First-principles data

Y-Zn-Sn compound YZn<sub>2</sub>Sn<sub>2</sub> (Cmcm) by r²SCAN -> Y-4d N(E<sub>F</sub>) per eV per Y atom 0.40, Zn-3d N(E<sub>F</sub>) per eV per Zn atom 0.005, Sn-5s N(E<sub>F</sub>) per eV per Sn atom 0.036, Sn-5p N(E<sub>F</sub>) per eV per Sn atom 0.25